Computed values

[r2SCAN+rVV10] P-3m1 Ta2C(10-10)/P63/mmc Co(10-11) interface: work of separation = 5.26 J/m², shortest distance across = 2.40 Å, contact potential = -0.478 eV
[r2SCAN+rVV10] Ag(111)–S-ended Ti2SC(0001) interface: work of separation = 1.52 J/m², work of adhesion (at most twice the metal's surface energy) = 1.52 J/m², contact angle = 76.9 degrees, spacing = 2.41 Å
[r2SCAN+rVV10] Pm-3m HoHg(100) on Fm-3m BaTe(100) (remark: this method failed a lab check: work of separation): work of separation = 0.822 J/m²
[r2SCAN+rVV10] P42/nmc Nb4O5(100)/P3121 GaPO4(10-12) interface (remark: this method failed a lab check: work of separation): work of separation = 2.64 J/m²
[r2SCAN+rVV10] P63/mmc Zr(10-11)/I-42m Zr3GeO8(101) interface, fit 2 (remark: this method failed a lab check: work of separation): work of separation = 2.77 J/m²
[r2SCAN+rVV10] I4/mmm In(101)/I4/mcm Ta2B(101) interface: work of separation = 2.85 J/m², shortest distance across = 2.46 Å, contact potential = 0.326 eV
[r2SCAN+rVV10] Pmmn Cu3Sn(100)/Fd-3m YRh2(111) interface: work of separation = 3.01 J/m², shortest distance across = 2.50 Å, contact potential = 1.32 eV
[r2SCAN+rVV10] P-3m1 BaMg2P2(10-11)/Fm-3m GeTe(100) interface, fit 3: work of separation = 0.636 J/m², shortest distance across = 2.54 Å, interface dipole = -1.42 eV
[r2SCAN+rVV10] C2/m Pt3Si(11-1)/Fd-3m LiGa(111) interface: work of separation = 2.87 J/m², shortest distance across = 2.42 Å, contact potential = 2.08 eV
[r2SCAN+rVV10] P-6m2 ZrTe(10-11) on Cmcm ZrSi2(001): work of separation = 2.25 J/m², shortest distance across = 2.61 Å, contact potential = -1.22 eV
[r2SCAN+rVV10] Pnma ScAlO3(100)/I4/mmm Ba2HfS4(001) interface: work of separation = 1.17 J/m², shortest distance across = 2.56 Å, interface dipole = 1.24 eV
[r2SCAN+rVV10] P21/c Ag2SiS3(001) on Fm-3m PbTe(100): work of separation = 0.606 J/m², shortest distance across = 2.81 Å, interface dipole = 0.613 eV
[r2SCAN+rVV10] P-6m2 WC(10-10) on Fm-3m LaMg3(110): work of separation = 3.20 J/m², shortest distance across = 2.16 Å, contact potential = 1.72 eV
[r2SCAN+rVV10] P-3m1 PdTe2(0001)/Fm-3m Cs2TeCl6(111) interface (remark: this method failed a lab check: work of separation): work of separation = 0.218 J/m²
[r2SCAN+rVV10] P42/mnm IrO2(110)/P42/mnm MgF2(110) interface (remark: this method failed a lab check: work of separation): work of separation = 2.25 J/m²
[r2SCAN+rVV10] Pmc21 AlInN2(110) [wurtzite (10-10)]/P63/m Ca5P3O12F(11-20) interface: work of separation = 1.24 J/m², shortest distance across = 1.78 Å, interface dipole = 1.05 eV
[r2SCAN+rVV10] P-31m Ta2N(10-10)/R-3m MgCN2(01-12) interface (remark: this method failed a lab check: work of separation): work of separation = 1.46 J/m²
[r2SCAN+rVV10] R-3 MgTiO3(01-12) on R-3m SnSb2Te4(0001), fit 2: work of separation = 0.372 J/m², shortest distance across = 3.06 Å, interface dipole = 0.0936 eV
[r2SCAN+rVV10] 4H SiC(0001)A on F-43m BP(111)B: work of separation = 5.59 J/m², shortest distance across = 1.74 Å, interface dipole = -0.679 eV
[r2SCAN+rVV10] Cmc21 Si2N2O(010)/P63mc BeO(11-20) interface: work of separation = 2.70 J/m², shortest distance across = 1.64 Å, interface dipole = 1.08 eV
[r2SCAN+rVV10] I4/mcm Co2B(110)/I4/mcm Ni2B(110) interface, fit 3: work of separation = 6.32 J/m², shortest distance across = 2.12 Å, contact potential = 0.0798 eV
[r2SCAN+rVV10] P4/nmm ZrSiSe(001)/Fm-3m Cu(111) interface, fit 3: work of separation = 1.23 J/m², shortest distance across = 2.35 Å, contact potential = -0.00274 eV
[r2SCAN+rVV10] Pnma CaTiO3(010)/I4/mmm CaO2(001) interface: work of separation = 0.745 J/m², shortest distance across = 2.04 Å, interface dipole = 0.679 eV
[r2SCAN+rVV10] Cmcm YGe3(010)/Pm-3m ZrIr3(100) interface, fit 3: work of separation = 4.43 J/m², shortest distance across = 2.42 Å, contact potential = -0.487 eV